* monoclinic CaCuCl3 [C2/c]: r²SCAN+rVV10 shifted to the HSE06 gap lowest photon energy with direct absorption coefficient α_dir ≥ 1 μm⁻¹ 4.15 eV, calculated absorption edge offset above E_g 0.11 eV, lowest photon energy with direct absorption coefficient α_dir ≥ 10 μm⁻¹ 4.98 eV, direct absorption coefficient at 589 nm 0.00 per μm, ideal PCE at 0.5 μm absorber thickness (direct transitions only) 0.0 %
* KNaSO4 [P-3m1]: r²SCAN shifted to the HSE06 gap lowest photon energy with direct absorption coefficient α_dir ≥ 1 μm⁻¹ 8.84 eV, calculated absorption edge offset above E_g 1.65 eV, lowest photon energy with direct absorption coefficient α_dir ≥ 10 μm⁻¹ 9.25 eV, direct absorption coefficient at 589 nm 0.00 per μm, ideal PCE at 0.5 μm absorber thickness (direct transitions only) 0.0 %
* tetragonal SrNbNiAs2 [I-4m2]: r2SCAN interband imaginary permittivity ε″ at 0.5 eV 8.7, interband imaginary permittivity ε″ at 0.75 eV 6.3, interband imaginary permittivity ε″ at 1 eV 9.3, interband imaginary permittivity ε″ at 1.25 eV 13, interband imaginary permittivity ε″ at 1.5 eV 13, interband imaginary permittivity ε″ at 2 eV 12
* Ba3Sn2Bi2 [C2/m]: r²SCAN+rVV10 avg. Im ε_inter for λ from 800 to 2500 nm 22
* rhombohedral ZnCr2SnO6 [R3]: r²SCAN+U atomic volume 10.5 Å³ per atom
* hexagonal SrAu2Sn [P63/mmc]: r2SCAN atomic volume 25.2 Å³ per atom
* hexagonal YNi2Ga3 [P6/mmm]: r2SCAN average Bader charge of Y 1.68 e, average Bader charge of Ni -0.55 e, average Bader charge of Ga -0.19 e
* tetragonal Sc3FeZn2 [P4/mmm]: r2SCAN 400–700 nm absorption cross section per volume of a sphere in water in the small-particle limit 17 μm²/μm³, 700–1350 nm absorption cross section per volume of a sphere in water in the small-particle limit 9.7 μm²/μm³